Computed values

Al atom inserted into amorphous GeS2, charge 0, mean over cells / r2SCAN meta-GGA (remark: not checked against measurements; a learned potential made the glass; charge or spin leaves the guest in some cells; the guest binds to a flaw of the glass in some cells; a lower path may be missing) / overall barrier to travel 10 Å from the most stable position: 2.99 eV
Ir atom inserted into amorphous TiSi2O6, charge +1, mean over cells / DD-PBE0 on r2SCAN geometries (remark: not checked against measurements; a learned potential made the glass; a lower path may be missing) / overall barrier to travel 10 Å from the most stable position: 2.31 eV
an extra Bi atom in porous organosilicate glass (SiCOH) with two methyl groups to three Si, charge 0, mean over cells / HSE06 on r2SCAN geometries (remark: not checked against measurements; the glass is a bond-switching model) / overall barrier to travel 10 Å from the most stable position: 0.16 eV
one Mn interstitial in organosilicate glass (SiCOH) with one CH3 per Si, charge 0, mean over cells / DD-PBE0 on r2SCAN geometries (remark: not checked against measurements; the glass is a bond-switching model; an electronic state is unsure) / overall barrier to travel 10 Å from the most stable position: 2.98 eV
an extra Ir atom in organosilicate glass (SiCOH) with one methyl group to three Si, charge 0, mean over cells / HSE06 on r2SCAN geometries (remark: not checked against measurements; the glass is a bond-switching model; a lower path may be missing) / overall barrier to travel 10 Å from the most stable position: 2.24 eV
Ca atom inserted into amorphous ZrO2, charge +2, mean over cells / PBEsol on r2SCAN geometries (remark: not checked against measurements; a learned potential made the glass; a lower path may be missing) / overall barrier to travel 10 Å from the most stable position: 3.71 eV
borosilicate glass with four B for every 15 Si, containing one interstitial Rh atom, charge 0, mean over cells / PBEsol on r2SCAN geometries (remark: not checked against measurements; the glass is a bond-switching model) / overall barrier to travel 10 Å from the most stable position: 1.40 eV
La atom inserted into amorphous Zn2SiO4, charge +3, mean over cells / HSE06 on r2SCAN geometries (remark: not checked against measurements; a learned potential made the glass; a lower path may be missing) / overall barrier to travel 10 Å from the most stable position: 3.71 eV
Co atom inserted into amorphous GeSe, charge 0, mean over cells / DD-PBE0 on r2SCAN geometries (remark: not checked against measurements; a learned potential made the glass; an electronic state is unsure; a lower path may be missing; charge or spin leaves the guest in some cells) / overall barrier to travel 10 Å from the most stable position: 1.27 eV
Ti atom inserted into amorphous HfO2, charge +4, mean over cells / HSE06 on r2SCAN geometries (remark: not checked against measurements; a learned potential made the glass; a saddle is unconfirmed; a lower path may be missing; may be too low, as a lower state was found) / overall barrier to travel 10 Å from the most stable position: 3.96 eV
low-density a-SiO2 with one extra Co atom, charge +1, mean over cells / PBEsol on r2SCAN geometries (remark: not checked against measurements; the glass is a bond-switching model) / overall barrier to travel 10 Å from the most stable position: 0.67 eV
Ir atom inserted into amorphous Al2SiO5, charge +1, mean over cells / r2SCAN meta-GGA (remark: not checked against measurements; a learned potential made the glass; a saddle is unconfirmed) / overall barrier to travel 10 Å from the most stable position: 2.53 eV